crystal	space group	case	theory	EA (G0W0) [eV]	IP (G0W0, most stable surface) [eV]
Ba3W2O9	R-3c	(01-12) surface	G0W0 from r²SCAN, with the vacuum from r²SCAN	1.81	7.45